Calculated properties

HSE predicts that RuOBr2 (space group Immm) has a computed energy gap of 0.00 eV. r²SCAN predicts that TaNbRe2 (space group Fm-3m) has a photon-energy span of the hyperbolic band of 0.00 eV, a C* of 7, a L* colour parameter of 81, an a* of 2, a b* (yellowness/blueness) of 6 and a minimum plasma energy over polarizations of 5.02 eV. r²SCAN predicts that Sc2Os3Si (space group P6_3/mmc) has a formation energy per atom of -0.55 eV atom⁻¹. r²SCAN predicts that Ag5Zn4Al (space group R-3m) has a K0 of 109 GPa. HSE06+D3 predicts that Ge2SbSe2 (space group R3m) has a formation energy per atom of -0.16 eV atom⁻¹. r2SCAN with independent particles and HSE06's gap predicts that Si3F10 (space group Pm) (gap: HSE06, wavelength: 589, thickness: 500) has a difference in optical absorption threshold between polarizations of 4.53 eV, an α at λ = 589 nm of 0.00 per μm, a theoretical maximum solar cell efficiency for a film 500 nm thick of 3.2 %, an ion-clamped dielectric constant within the independent-particle approximation (IPA) of 1.76 and an Abbe number of 9.6. strained cells' stresses (r2SCAN) predicts that CdSbP (space group P4_122) (temperature: 600, bands: hse06, carriers: electrons, doping: 19) has an input longitudinal modulus for the AMSET calculation of 71 GPa. DD-r2SCANH with spin-orbit coupling gives Na3SbTe3 (space group P2_13) a computed energy gap of 2.19 eV. r²SCAN gives LiZr2RhIrCuSn2 (space group R3m) (temperature: 600, carriers: holes, doping: 19) a best-to-worst-axis S²σ ratio at 600 K from AMSET, at the hole concentration that maximises the best-axis S²σ of 1.0, a figure of merit zT at 600 K and optimal hole doping, using an assumed value of κl of 2.25, a deformation potential E_def of the valence band of 1.5 eV and an electronic contribution to the dielectric constant as entered in AMSET of 21.4. r²SCAN gives LiSc3Zr4Tc16 (space group P3m1) a volume of 16.7 A^3/atom. r²SCAN predicts that YMnCo4 (space group I-4m2) has a ρ of 7.52 g/cc, a decomposition energy ΔEd (compound minus competing phases) of 28 meV per atom, an E_coh of 4.48 eV atom⁻¹ and a total density of states (TDOS) at EF of 0.77 per eV per atom. r²SCAN predicts that a (10-10) slab of rhenium monosilicide (space group P-6m2) has a surface energy γ of 2.61 J m⁻². r²SCAN predicts that Na6AlAs3 (space group P6_3/m) has a ρ of 2.56 g/cc, a decomposition energy ΔEd (compound minus competing phases) of 47 meV per atom and an E_coh of 2.44 eV atom⁻¹. r²SCAN predicts that Li2PrGaS4 (space group I-42m) has a ρ of 3.71 g/cc and a decomposition energy ΔEd (compound minus competing phases) of 33 meV per atom. r²SCAN predicts that ScZr2 (space group R-3m) has a K0 of 77 GPa. HSE predicts that HfTa8Pt8AuAl9 (space group P31m) has a computed energy gap of 1.29 eV.